{"formula": "Al substituting for Si at the (101) twin boundary in MnP-type NiSi", "case": "substituting for Si 2.6 Å from the boundary plane, one solute atom per 1.01 nm²", "xc": "r2SCAN", "remark": "not checked against measurements", "ΔE_seg from a substitutional site in bulk NiSi (negative = attractive) [eV]": 0.18}